Calculated properties

Compound	Theory	{100} area fraction [%]
TiRe (B2) with Re richness of 0.2	PBE surface energies in the Wulff construction	91.8
RuAl (B2) with Al richness of 0.95	PBE surface energies in the Wulff construction	90.5